DFT results

With r²SCAN+rVV10, we obtain for tetragonal GeSbBr₈ (P4₂/nnm) a calculated Eg of 0.00 eV.